Within PBEsol ΔSCF on r2SCAN+rVV10 geometries, a Si atom (in H4NSi; bonded to 2 H and N, and to O of the surface) of the adsorbed product of the step O-SiH2(NEt2)* + NH3 → O-SiH2(NH2)* + HNEt2 (earlier: SiH2(NEt2)2 binds at O-H and loses NEt2 as HNEt2) on SiO$_{2}$(101) (α-cristobalite, single SiOH: 4.9 nm⁻²) (θ = 0.61 nm⁻²) (remark: not checked against measurements; the product may have lower forms) is found to have a core-level Si 2p3/2 binding-energy shift (relative to Si bonded to 2 H and 2 N in gaseous SiH2(NEt2)2) of 1.51 eV.